Calculated properties

| compound | symmetry | case | functional | remark | surface formation energy with respect to the bulk and H2 molecules [J/m2] |
|---|---|---|---|---|---|
| R8 germanium | - | (11-20) face, d_slab = 11.1 Å, hydrogen termination | PET-OMAD-S (machine-learned potential) | - | 0.453 |
| 3C-carborundum | - | (110) face, d_slab = 6.2 Å, hydrogen termination | MACE-MPA-0 (machine-learned potential) | - | -0.402 |
| wurtzite SiGe | - | (10-10) face, d_slab = 16.9 Å, hydrogen termination | SCAN | doubtful: it includes the strain energy of another functional's geometry | 0.261 |
| SnSi2Ge3 | P3m1, #156 | (11-20) face, d_slab = 4.1 Å, hydrogen termination | LDA | doubtful: it includes the strain energy of another functional's geometry | 0.070 |
| SnSi3 | Fmm2, #42 | (010) face, d_slab = 4.8 Å, hydrogen termination | GGA-PBEsol | doubtful: it includes the strain energy of another functional's geometry | 0.311 |